| Formula | Symmetry | Case | Theory | Shortest interatomic distance d(W–S) at the highest stress for pairs that were neighbours before straining [Å] | d_max(W–S) at peak stress over pairs that are neighbors at zero strain [Å] |
|---|---|---|---|---|---|
| WS2 | No. 194 | 2H phase, stretched in the [10-10] direction, transverse and shear stresses relaxed | r²SCAN+rVV10 | 2.39 | 2.74 |